According to ωB97X-D3(BJ), the gas-phase TS for protolytic formation of PtF4I2 from PtF5I and HI with release of HF (triplet pathway, step 2 of 2) has an interatomic distance R(Pt-F) for the bond cleaved during the reaction of 3.26 Å, a bond order (Mayer) of the Pt–F bond broken on going from reactants to products of 0.04, an interatomic distance R(H-I) for the bond cleaved during the reaction of 3.19 Å, a bond order (Mayer) of the H–I bond broken on going from reactants to products of 0.00, a distance between the Pt and I atoms that become bonded in the reaction of 2.87 Å and a MBO(Pt–I) for the bond formed during the reaction of 0.16.

According to r2SCAN meta-GGA, silicon dioxide (SiO2) in P42/mnm (rutile-type, pulled along [001] with all other stress components at zero) (remark: past the first instability in r2SCAN) has a length of the most stretched Si–O bond at 17.5% tensile strain of 1.939 Å, a length of the most stretched Si–O bond at 20% tensile strain of 1.967 Å, a length of the most stretched Si–O bond at 22.5% tensile strain of 1.995 Å, a length of the most stretched Si–O bond at 25% tensile strain of 2.024 Å, a length of the most stretched Si–O bond at 27.5% tensile strain of 2.054 Å and a length of the most stretched Si–O bond at 30% tensile strain of 2.084 Å.

According to HSE06 on r2SCAN geometries, a Ga atom (bonded to 5 O; 2.61 Å from the defect) at interstitial H (charge -1; as H on metal; nearest metals Ga at 1.5 Å, Ga at 2.6 Å, Ga at 2.6 Å, In at 2.9 Å and Zn at 3.2 Å) in amorphous In-Ga-Zn oxide (In:Ga:Zn = 1:4:1) (remark: such values missed their lab check; a learned potential made the glass; usually not the lowest form at this charge; includes a lasting rearrangement of the glass) has a quadrupole interaction constant C_Q of the ⁷¹Ga nucleus of 20.8 MHz.

At the r2SCAN meta-GGA level, magnesium-doped cubic BN (space group F-43m), 6.25% B-site substitution, 5.3×10²¹ cm⁻³ (neutral dopants in a periodic supercell, undoped r2SCAN lattice parameters, without SOC) (remark: not checked against measurements) shows a no. of itinerant holes per dopant atom of 1.

At the r2SCAN meta-GGA level, titanium aluminide (TiAl) in P4/mmm (L1_0 structure, under hydrostatic tension) (remark: run without spin, though a magnetic state lies lower at the highest stress) shows a d(Ti–Al) of the most stretched bond at mean linear strain ε = 10% of 3.130 Å, a d(Ti–Al) of the most stretched bond at mean linear strain ε = 12% of 3.188 Å, a d(Ti–Al) of the most stretched bond at mean linear strain ε = 14% of 3.246 Å, a d(Ti–Al) of the most stretched bond at mean linear strain ε = 16% of 3.304 Å, a d(Ti–Al) of the most stretched bond at mean linear strain ε = 18% of 3.362 Å and a d(Ti–Al) of the most stretched bond at mean linear strain ε = 20% of 3.420 Å.

According to r2SCAN on r2SCAN+rVV10 geometries, a surface Ru atom (bonded to 9 Ru, and to Cl of the adsorbate; 1.2 Å below the adsorbate-free surface's top heavy atom; one of 4 alike) beside reacted WCl6 (split into Cl4W (on O and Ru) and 2 × Cl (on Ru)) on Ru(0001), with a quarter layer of O in hcp hollows (2×2) (coverage 0.99 per nm²) (remark: other products may be lower) has a Bader charge on Ru in the ground state of 0.09 e, a q_Bader(Ru) with the core hole (hole charge included) of -0.20 e and a range of initial-state Ru 3d5/2 core-level shifts among like atoms (max − min) of 0.29 eV.

At the rev-vdW-DF2 level, the band of the O-H stretch of OH bonded to two Al (one mode per cell) at the reacting site after the step O-SiMe3* + Al2Me6 → O-Al2Me5* + SiMe4 (earlier: SiMe3(NMe2) binds at O-H and loses NMe2 as HNMe2) on hydroxylated α-Al2O3(0001), with 15.3 bridging OH per nm² (1.4 nm² cell) (remark: such values missed their lab check in r2SCAN+rVV10; the product may have lower forms) shows a wave number (harmonic) of 3725 cm^-1.

At the r2SCAN meta-GGA level, a complex of substitutional boron and iron at an interstitial site (B_Si–Fe_i) in diamond cubic silicon in Fd-3m (charge +1, Cs but nearly C3v symmetry, local vibrational mode: the highest of 2) shows a fraction of the mode's kinetic energy localized on the defect's B atom of 0.85, a mode KE fraction on one Si (2.10 Å from defect B) of 0.09 and an angular deviation from ⟨111⟩ of the motion of the boron atom in the defect of 4 deg.